Simulation summary

- Sr2BiSb2 in Immm: r2SCAN+rVV10 real dielectric function ε1(633 nm) 3.2, imaginary permittivity ε″ at 633 nm 12
- Bi2In4Ba3 in C2/m: r2SCAN+rVV10 bulk modulus 32 GPa